| Compound | Method | Remark | ΔE_m ([1-10]) [eV] | ΔE_m ([11-1]) [eV] | Lowest-direction migration energy relative to bulk [eV] | Migration barrier in the easiest direction minus the bulk's, plus the segregation energy [eV] |
|---|---|---|---|---|---|---|
| diffusion of the interstitial C along the Σ3 (112)[1-10] symmetric tilt grain boundary in L12 Al3Sc | DFT (PBEsol) | not checked against measurements | 1.39 | 1.91 | -0.51 | -1.23 |